compound & symmetry & theory & polycrystalline longitudinal sound velocity [km/s] & transverse sound velocity v_t of the polycrystalline aggregate [km/s] & elastic Debye temperature θ_D [K] \\
\hline
Lu3ScZn2In2 & I4mm, tetragonal & DFT (PBEsol) & 3.714 & 2.060 & 246.0 \\
Ti7Ge & Pm-3, cubic & MACE-MPA-0 (machine-learned potential) & 5.301 & 2.196 & 291.7 \\
TiMnMo & Imma, orthorhombic & DFT (PBEsol) & 6.014 & 2.705 & 373.8 \\
ZrV4Mo & F-43m, cubic & DFT (PBEsol) & 5.557 & 1.916 & 263.7 \\